First-principles data

- orthorhombic ScAuAl$_{2}$ (Cmcm, #63): r2SCAN meta-GGA resistivity times mean free path along worst axis 29.4 ×10⁻¹⁶ Ω m²
- orthorhombic SrZn$_{4}$Si$_{2}$ (Cmmm, #65): r2SCAN meta-GGA elastic constant (C11) 154 GPa, elastic constant (C12) 49.9 GPa, elastic constant (C13) 21.6 GPa, elastic constant (C22) 129 GPa, elastic constant (C23) 41.5 GPa, elastic constant (C33) 151 GPa
- orthorhombic CsCdRhF$_{6}$ (Imma, #74): r2SCAN meta-GGA mean Bader charge (Cs) 0.95 e, mean Bader charge (Cd) 1.52 e, mean Bader charge (Rh) 1.69 e, mean Bader charge (F) -0.69 e
- rhombohedral ordered Y$_{2}$Mg$_{0.5}$Zn$_{0.5}$Ru (R$\bar{3}$m, #166): r2SCAN meta-GGA plasma frequency 4.03 eV, rms Fermi velocity 4.95 ×10⁵ m/s, resistivity times mean free path 15.3 ×10⁻¹⁶ Ω m², lowest plasma frequency 3.87 eV, highest plasma frequency 4.10 eV, resistivity times mean free path along best axis 14.7 ×10⁻¹⁶ Ω m²
- tetragonal AgZnPO$_{4}$ (silver zinc phosphate) (I$\bar{4}$, #82): r2SCAN meta-GGA elastic constant (C11) 109 GPa, elastic constant (C12) 66.2 GPa, elastic constant (C13) 74.1 GPa, elastic constant (C33) 89.6 GPa, elastic constant (C44) 19.8 GPa, elastic constant (C66) 19.8 GPa
- orthorhombic Pa$_{2}$BeB$_{10}$ (Pbam, #55): r2SCAN meta-GGA mean interband ε2 from 800 to 2500 nm 29
- GdYBr6 (C2): r²SCAN+rVV10 hole mass (normal to the ab plane) 0.69 m_e, hole mass (along a) 3.2 m_e, hole mass (along b) 4.8 m_e
- PdAuGa4 (P4/mmm): r2SCAN meta-GGA reflectance (450 nm) 65 %, reflectance (550 nm) 56 %, reflectance (633 nm) 66 %, reflectance (650 nm) 69 %
- triclinic PtCu$_{7}$Zn$_{4}$ (P$\bar{1}$, #2): r2SCAN meta-GGA mean Bader charge (Pt) -0.83 e, mean Bader charge (Cu) 0.00 e, mean Bader charge (Zn) 0.21 e
- triclinic C$_{10}$H$_{20}$O$_{2}$Si (P$\bar{1}$, #2): r²SCAN+rVV10 electrons per atom (filled shells, O 2p) 5.1, band centre from the valence band top (filled shells, O 2p) -3.59 eV
- SrCrThN4 (P21/m): HSE06 hybrid DFT calculated least direct gap 2.94 eV, calculated band gap with spin-orbit coupling 2.69 eV, calculated least direct gap with spin-orbit coupling 2.92 eV
- rhombohedral Li$_{3}$TaSeS$_{3}$ (R3m, #160): r²SCAN+rVV10 quadrupole coupling size (Ta) 167 MHz, highest NQR line (Ta) 35.8 MHz, field gradient Vzz (Se) -2.66 ×10²¹ V/m², field gradient's asymmetry (Se) 0.00, field gradient Vzz (S) -1.65 ×10²¹ V/m², field gradient's asymmetry (S) 0.04